Computed values

We ran r²SCAN on LiBaCu [P4/nmm] and found that its bulk elastic modulus is 18 GPa. We ran r²SCAN+rVV10 on PtGe5As2 [P-1] and found that its bulk elastic modulus is 97 GPa.